Task: estimate the r2SCAN result for In4N3P [Cm, no. 8].
Answer: energy relative to the ordered Pm structure -2.811 meV per atom